DFT (r2SCAN) gives a C antisite on the Si site adjacent to a N atom occupying a C lattice site (C_Si–N_C) in 3C-SiC (space group F-43m) (3C polytype, charge 0, C3v symmetry, local vibrational mode: the only one, mostly of atoms other than the defect's C and N, 2-fold degenerate, in a phonon gap) (remark: its lab check passed, but had no case like this) a harmonic wavenumber of 717 cm⁻¹.
DFT (r2SCAN) gives an O atom occupying a S lattice site (O_S) in molybdenite (MoS2) (space group P6_3/mmc) (2H polytype, at the measured lattice, charge 0, C3v symmetry, local vibrational mode: the highest of 3) a harmonic wavenumber of 555 cm⁻¹ and an ω_harm (¹⁶O→¹⁸O at defect O) of 529 cm⁻¹.
r2SCAN+rVV10 predicts that the band of the Ge-H stretch of GeH bonded to three Ge (5 modes per cell) at the reacting site before the step Ge-H* + Hf(NMe2)4 → Ge-Hf(NMe2)3* + HNMe2 on H-passivated Ge(111) surface with one H bonded to each top-layer Ge (cell covering 1.2 square nanometres) has an intensity-weighted average harmonic wavenumber of 2046 cm⁻¹, an anharmonic wavenumber ν̃_anh (Morse approximation) of 1964 cm⁻¹ and a harmonic wavenumber ν̃ of the deuterated analogue (D instead of H) of 1456 cm⁻¹.
r2SCAN+rVV10 predicts that the band of the Si-O stretch of OH bonded to Si (mixed with the symmetric N-C stretch of CH3 bonded to N; the higher in wavenumber of 2 such; 2 modes per cell) at the reacting site after the step O-H* + Mo(NMe2)4 → O-Mo(NMe2)3* + HNMe2 on α-cristobalite SiO2(101) with a single-silanol density of 4.9 nm⁻² (cell covering 1.6 square nanometres) (remark: such values missed their lab check in r2SCAN+rVV10; the product may have lower forms) has an intensity-weighted average harmonic wavenumber of 958 cm⁻¹ and a harmonic wavenumber ν̃ of the deuterated analogue (D instead of H) of 907 cm⁻¹.
DFT (PBEsol) predicts that the band of the symmetric Si-Cl stretch of Cl bonded to Si (mixed with the motion of the slab's own bonds; Ge-Si stretch of Si bonded to three Cl and Ge; the lower in wavenumber of 2 such; one mode per cell) at the reacting site after the step SiHCl3(g) → SiCl3* + H* (at the two atoms of one dimer (bare Si and bare Ge)) on adsorbate-free Si(001)-(2x1) (cell covering 2.4 square nanometres) (remark: the product may have lower forms; less sure, as it couples to atoms that were held) has a harmonic wavenumber of 301 cm⁻¹.
DFT (PBEsol) gives the band of the scissor of NH2 bonded to Al (the higher in wavenumber of 2 such; 2 modes per cell) at the reacting site after the step N-H* + N-Hf(NH2)3* → (N)2Hf(NH2)2* + NH3 (earlier: HfCl4 binds at N-H and loses Cl as HCl, then NH3 replaces the grafted group's Cl with NH2, releasing HCl (three times)) on AlN(10-10), with one NH2 on each top Al and one H on each top N (0.9 nm² cell) (remark: the product may have lower forms) an intensity-weighted average harmonic wavenumber of 1503 cm⁻¹.
DFT (r2SCAN) gives a Sn atom occupying a Ga lattice site adjacent to the O self-interstitial (Sn_Ga–O_i) in ZnGaInO4 (space group P2/m) (Ga and Zn ordered in rows, charge -1, Cs symmetry, further mode above the host's phonon bands: the only one calculated, largest on an O with 1 Ga, 1 Sn and 1 Zn as neighbours) (remark: the defect has a further local mode, which wasn't calculated) a harmonic wavenumber of 822 cm⁻¹.
DFT (r2SCAN) predicts that a vacancy of P next to interstitial H in zinc-blende GaP (space group F-43m) (charge +2, C3v symmetry, local vibrational mode: the 2nd highest of 2, a bend or wag of H across its bond to Ga, 2-fold degenerate) has a harmonic wavenumber of 543 cm⁻¹ and an ω_harm (64-site cell, 1 k-point) of 550 cm⁻¹.
DFT (PBEsol) gives the band of the antisymmetric Ru-B stretch of B bonded to three Ru (mixed with the antisymmetric stretch of H bonded to B and Ru; the higher in wavenumber of 2 such; one mode per cell) at the reacting site after the step BH3 → BH2* + H* on clean Ru(0001) surface (cell covering 1.0 square nanometres) (remark: such values missed their lab check in r2SCAN+rVV10; the product may have lower forms) a harmonic wavenumber of 458 cm⁻¹.
r2SCAN+rVV10 predicts that the band of the bend of NH bonded to three Ga (the lower in wavenumber of 2 such; one mode per cell) at the reacting site before the step N-H* + SiMe3(NMe2) → N-SiMe3* + HNMe2 on GaN(10-10), with one NH2 on each top Ga and one H on each top N (1.0 nm² cell) has a harmonic wavenumber of 992 cm⁻¹ and a harmonic wavenumber ν̃ of the deuterated analogue (D instead of H) of 756 cm⁻¹.
r2SCAN+rVV10 predicts that the band of the N-H stretch of hydrogen-bonded NH2 bonded to Hf and Si (one mode per cell) at the reacting site after the step N-H* + Hf(NMe2)4 → N-Hf(NMe2)3* + HNMe2 on β-Si3N4(10-10) with 4.5 NH2/nm² and 4.5 NH/nm² (cell covering 1.3 square nanometres) (remark: such values missed their lab check in r2SCAN+rVV10; the product may have lower forms) has a harmonic wavenumber of 3149 cm⁻¹ and a harmonic wavenumber ν̃ of the deuterated analogue (D instead of H) of 2294 cm⁻¹.
DFT (PBEsol) predicts that the band of the antisymmetric Mo-N stretch of N bonded to two C and two Mo (mixed with the skeletal bend at N bonded to two C and two Mo; one mode per cell) at the reacting site before the step NMe2* → NMe* + CH3* (earlier: NMe2 is adsorbed alone) on clean Mo(110) surface (cell covering 1.1 square nanometres) (remark: such values missed their lab check in r2SCAN+rVV10) has a harmonic wavenumber of 386 cm⁻¹.
HSE06 at r2SCAN's lattice predicts that an Al atom occupying a Zn lattice site adjacent to a Na atom occupying a Zn lattice site (Al_Zn–Na_Zn) in wurtzite ZnO (space group P6_3mc) (charge 0, C1 symmetry, local vibrational mode: the 2nd highest of 7, mainly a stretch of O-Al) (remark: its lab check passed, but had no case like this) has a harmonic wavenumber of 695 cm⁻¹.
r2SCAN+rVV10 gives the band of the bend of OH bonded to two Al (the highest in wavenumber of 3 such; 2 modes per cell) at the reacting site after the step Ru(dmbd)(CO)3 → Ru(dmbd)(CO)2* + CO (dmbd = 2,3-dimethylbutadiene) on hydroxylated α-Al2O3(0001) slab bearing 15.3 bridging OH per square nanometer of surface (cell covering 1.4 square nanometres) (remark: such values missed their lab check in r2SCAN+rVV10; the product may have lower forms) an intensity-weighted average harmonic wavenumber of 922 cm⁻¹ and a harmonic wavenumber ν̃ of the deuterated analogue (D instead of H) of 712 cm⁻¹.
r2SCAN+rVV10 gives the band of the symmetric N-C stretch of CH3 bonded to N (one mode per cell) at the reacting site after the step SiMe3(NMe2) → SiMe3* + NMe2* on InAs(110), clean surface (cell covering 1.6 square nanometres) (remark: the product may have lower forms) a harmonic wavenumber of 960 cm⁻¹ and a harmonic wavenumber ν̃ of the deuterated analogue (D instead of H) of 832 cm⁻¹.
r2SCAN+rVV10 predicts that the band of the O-H stretch of weakly hydrogen-bonded OH bonded to two Hf (one mode per cell) at the reacting site before the step O-H* + (O)2HfCl2* → (O)3HfCl* + HCl (earlier: HfCl4 binds at O-H and loses Cl as HCl, then the grafted group loses Cl as HCl to another O-H; one surface proton had also moved) on OH-terminated monoclinic HfO2(001) (7.6 bridging OH nm⁻²) (cell covering 1.1 square nanometres) (remark: such values missed their lab check in r2SCAN+rVV10) has a harmonic wavenumber of 3789 cm⁻¹ and a harmonic wavenumber ν̃ of the deuterated analogue (D instead of H) of 2759 cm⁻¹.
rev-vdW-DF2 predicts that the band of the skeletal bend at N bonded to two C and two W (mixed with the antisymmetric W-N stretch of N bonded to two C and two W; the 2nd highest in wavenumber of 3 such; one mode per cell) at the reacting site after the step SiMe3(NMe2) → SiMe3* + NMe2* on clean W(110) surface (cell covering 1.1 square nanometres) (remark: such values missed their lab check in r2SCAN+rVV10; the product may have lower forms) has a harmonic wavenumber of 382 cm⁻¹.
HSE06 at r2SCAN's lattice predicts that a Hf atom occupying an Y lattice site adjacent to a H interstitial defect (Hf_Y–H_i) in cubic Y2O3 (space group Ia-3) (charge -1, C1 symmetry, local vibrational mode: the 3rd highest of 3) has a harmonic wavenumber of 941 cm⁻¹.
RPBE at r2SCAN's lattice predicts that a S atom occupying an As lattice site adjacent to a Sn atom occupying a Ga lattice site (S_As–Sn_Ga) in cubic GaAs (charge 0, C3v symmetry, local vibrational mode: the only one, 2-fold degenerate) (remark: the structure may be metastable in r2SCAN) has an ω_harm (64-site cell, 1 k-point) of 313 cm⁻¹.
RPBE at r2SCAN's lattice gives a Hf atom occupying a La lattice site adjacent to a H interstitial defect (Hf_La–H_i) in hexagonal La2O3 (charge 0, at a 4-fold site of O, Cs symmetry, local vibrational mode: the 2nd highest of 5) an ω_harm (70-site cell, 1 k-point) of 923 cm⁻¹.
HSE06 at r2SCAN's lattice gives interstitial H in zinc-blende ZnS (space group F-43m) (charge -1, C2v symmetry, local vibrational mode: the 3rd highest of 3, a bend or wag of H across its bonds to Zn and Zn) an ω_harm (64-site cell, 1 k-point) of 843 cm⁻¹.
rev-vdW-DF2 predicts that the band of the antisymmetric C-H stretch of CH3 bonded to Si (6 modes per cell) at the reacting site after the step SiMe3(NMe2) → SiMe3* + NMe2* on bare Cu(110) (1.1 nm² cell) (remark: such values missed their lab check in r2SCAN+rVV10; the product may have lower forms) has an intensity-weighted average harmonic wavenumber of 2989 cm⁻¹.
PBEsol at r2SCAN's lattice predicts that Na on Sn's site next to interstitial H in alpha-SnO (space group P4/nmm) (charge 0, C1 symmetry, local vibrational mode: the 2nd highest of 3, a bend or wag of H across its bond to O) has a harmonic wavenumber of 886 cm⁻¹.
DFT (PBEsol) gives the band of the bend of SiH bonded to three Ir (the higher in wavenumber of 2 such; one mode per cell) at the reacting site after the step SiH2Cl* → SiH2* + Cl* (earlier: SiH2Cl2 dissociates at its bond to Cl) on bare Ir(111) (1.0 nm² cell) (remark: such values missed their lab check in r2SCAN+rVV10; one H had left the Si atom beforehand, which the equation doesn't show; the product may have lower forms) a harmonic wavenumber of 566 cm⁻¹.